Simulation summary

Calculations on NiHf (P31m) with mBEEF yield an average DOS within approximately ±0.4 eV of the Fermi level of 0.837 states/eV per atom.

With DFT (PBEsol), we obtain for Co6Cu2IrRu6 (Cm, monoclinic) (uniaxial strain ε = +1.6% along [001]) (remark: not the ground state) an average DOS within approximately ±0.4 eV of the Fermi level of 1.347 states/eV per atom, a spin polarisation near the Fermi level of -12.93 %, a highest spin magnetic moment among all atomic sites of 1.420 μ_B, an energy relative to the unstrained structure of 3.831 meV per atom and a uniaxial stress (tension positive) of 6.267 GPa.

Calculations on hcp yttrium with DFT (PBEsol) yield an average DOS within approximately ±0.4 eV of the Fermi level of 1.666 states/eV per atom.

With optB88-vdW, we obtain for SnPd2SeS2 (C2/m) an average DOS within approximately ±0.4 eV of the Fermi level of 0.453 states/eV per atom.

With OFR2, we obtain for Al2PtSr (P21/m, monoclinic) an average DOS within approximately ±0.4 eV of the Fermi level of 0.461 states/eV per atom.

Calculations on GePb4Sn (P-3m1, trigonal) (P = 2 GPa) with LAK yield an average DOS within approximately ±0.4 eV of the Fermi level of 0.219 states/eV per atom.

Calculations on Co2MgMn (R-3m, rhombohedral) with HSEsol yield an average DOS within approximately ±0.4 eV of the Fermi level of 0.350 states/eV per atom, a spin polarisation near the Fermi level of -21.64 % and a highest spin magnetic moment among all atomic sites of 4.384 μ_B.

With DFT (PBEsol), we obtain for Ba2Mg6GaSi2 (Cm) an average DOS within approximately ±0.4 eV of the Fermi level of 0.460 states/eV per atom.

With AM05, we obtain for Ru2CuAl6 (C2/c) (-1.5% uniaxial strain along [010]) an average DOS within approximately ±0.4 eV of the Fermi level of 0.469 states/eV per atom.

Calculations on C12H4Sb2Se2 (P-1, triclinic) with r2SCAN+D3(BJ) yield an average DOS within approximately ±0.4 eV of the Fermi level of 0.111 states/eV per atom.

Calculations on Ge6HfPt6 (P6/mmm, hexagonal) (fixed HfCo6Ge6 cell) with DFT (PBEsol) (remark: doubtful) yield an average DOS within approximately ±0.4 eV of the Fermi level of 0.395 states/eV per atom.

With AM05, we obtain for GaIn3Mg12Zn2 (P-6, hexagonal) an average DOS within approximately ±0.4 eV of the Fermi level of 0.394 states/eV per atom.

With DFT (PBEsol), we obtain for AuPd2Tl (P42/mmc, tetragonal) (P = 6 GPa) an average DOS within approximately ±0.4 eV of the Fermi level of 0.351 states/eV per atom.

With vdW-DF2, we obtain for AgBi8Cu3Pt4 (P-3m1, trigonal) an average DOS within approximately ±0.4 eV of the Fermi level of 0.401 states/eV per atom.

Calculations on BaSrCo2Rh4In8 (P2/m) with DFT (r2SCAN) yield an average DOS within approximately ±0.4 eV of the Fermi level of 0.614 states/eV per atom.

Calculations on CrHf3N8Sc3 (R-3m, rhombohedral) with MVS yield an average DOS within approximately ±0.4 eV of the Fermi level of 0.234 states/eV per atom, a spin polarisation near the Fermi level of 69.85 % and a highest spin magnetic moment among all atomic sites of 2.551 μ_B.